We ran DFT-PBEsol on an α-In2Se3-type monolayer of In2SSe2 (S-In-Se-In-Se from the bottom) (the polar form is the one with its fourfold metal below, uniform polarization reversal at fixed lattice) (remark: not checked against measurements) and found that its ΔE$_{sw}$ from the polar form is 36.17 meV per 5-atom cell and its barrier for switching back from the reversed form is 27.95 meV per 5-atom cell.

We ran DFT-PBEsol on monolayer In$_2$SeTe$_2$ in the α-In$_2$Se$_3$ structure with atomic sequence Te–In–Se–In–Te from bottom to top (coherent switching, fixed cell) (remark: not checked against measurements; the gap closes away from the polar form, so it's sensitive to the k-mesh) and found that its energy barrier for polarization switching is 113.42 meV per 5-atom cell.